4H-SiC in P63mc, Au on Si's site, 4H polytype, charge -1, spin 1, on the hexagonal site of Si, about Cs symmetry, nucleus: C with 4 Si at 1.87 to 1.89 Å, 4.78 Å from the atom with the most spin, mean of 2 alike by PBEsol on HSE06 geometries (remark: the ground state is unsure) -> isotropic ¹³C hyperfine coupling a 8.29 MHz, axial ¹³C hyperfine coupling b (A∥ = a + 2b) 1.84 MHz, net spin on the atom (in its Voronoi cell) 0.035 electrons
C in #227, substitutional antimony, charge 0, spin 1/2, about C3v symmetry, nucleus: C with 4 C at 1.54 to 1.55 Å, 4.37 Å from the atom with the most spin, mean of 3 alike by PBEsol on HSE06 geometries (remark: the cell is far too small for this state) -> isotropic ¹³C hyperfine coupling a 28.8 MHz, axial ¹³C hyperfine coupling b (A∥ = a + 2b) 0.06 MHz, net spin on the atom (in its Voronoi cell) 0.005 electrons
α-Al2O3 in R-3c, C on Al's site next to Mg on Al's site, charge +3, spin 3/2, about C1 symmetry, nucleus: C with 3 O at 1.28 to 1.31 Å, part of the defect, 2.8 Å from the atom with the most spin by r²SCAN on HSE06 geometries (remark: the ground state is unsure; in a test radical the isotropic part was over 25% off the all-electron value) -> isotropic ¹³C hyperfine coupling a 0.18 MHz, axial ¹³C hyperfine coupling b (A∥ = a + 2b) 0.56 MHz
monoclinic HfO2 in P21/c, C on O's site next to Ca on Hf's site, charge 0, spin 1, on the O site with 3 Hf at a mean 2.08 Å, about C1 symmetry, nucleus: C with 1 O at 1.33 Å, 3 Hf at 2.34 to 2.75 Å and 1 Ca at 2.42 Å, part of the defect and with the most spin by r²SCAN on HSE06 geometries (remark: in a test radical the isotropic part was over 25% off the all-electron value) -> isotropic ¹³C hyperfine coupling a 113 MHz, axial ¹³C hyperfine coupling b (A∥ = a + 2b) -33.1 MHz